First-principles data

According to DFT (r2SCAN), RhPt (space group R-3m) (+1.6% biaxial strain in the (0001) plane, other dimensions held) has a calculated band gap of 0.0 eV.